Computed values

PBEsol gives a Va_{Sb} (q = 0) center in A15 Nb₃Sb (niobium-rich, 32 atoms/cell) a formation energy E_f of 4.28 eV.